r²SCAN run on strontium silver tin sulfide (SrAg2SnS4) in I222 finished: magnetic moment = 0.00 μB/atom
r2SCAN, with independent particles run on iron cobalt silicide (Fe6CoSi) in R-3m finished: film's extinction coefficient k at 193 nm = 1.74, film's refractive index n at 193 nm = 1.51
r2SCAN+rVV10 run on Hf3C2O in C2/m, (001) surface finished: surface energy = 2.33 J/m2
r²SCAN run on CaSn2O3 in Pnma finished: calculated Kane energy of the transition across the least direct gap = 0.04 eV
r²SCAN run on ThMg4Rh2 in P42/mnm finished: bulk modulus = 73 GPa
r2SCAN+rVV10 run on nickel hafnium chloride (NiHfCl6) in P-31c finished: magnetic moment = 0.00 μB/atom
TASK run on double perovskite Ba2CaTeO6 finished: calculated band gap = 4.92 eV
HSE06 with spin-orbit coupling run on Ge2Te3 in P-31m finished: band gap by HSE06 with spin-orbit coupling = 0.00 eV, topological band gap by HSE06 = 0.00 eV
r²SCAN run on Fe-Pt compound Fe2Pt in I4/mmm, (1 1 0) surface finished: work function = 4.83 eV
r²SCAN run on technetium silicide (Tc2Si) in Pnma finished: volume = 13.5 Å³/atom
r²SCAN run on MnFe6Ge in Cmmm finished: density = 8.02 g/cm³, energy above competing phases = 90 meV/atom, cohesive energy = 4.36 eV/atom, states at Fermi level = 0.58 per eV per atom
r²SCAN run on ruthenium oxide (RuO2) in I4_1/amd finished: formation energy = -0.97 eV/atom [measured: RuO2 (tetragonal, P42/mnm): formation enthalpy = -305 kJ/mol (298 K)]
r2SCAN, from the optical spectrum run on Y-Au-Al compound Y2AuAl in Fm-3m finished: plasma energy of the free electrons = 4.11 eV
r2SCAN+DMFT at 600 K with a fixed double counting run on Er-Fe-Al compound ErFeAl in Amm2 finished: resistivity's change with a tenth of the assumed scattering rate = 8 %, paramagnet's power factor at 600 K by DMFT = 0.1 μW/(cm K²), paramagnet's electronic thermal conductivity at 600 K by DMFT = 9.6 W/(m K)
r²SCAN run on Fe-Ni compound FeNi5 in Cmmm finished: bulk modulus = 213 GPa
phonons alone in r2SCAN, at 300 K run on Sc3SbTe2 in P-3m1 finished: mean free path of electrons at 300 K in r2SCAN = 3.6 nm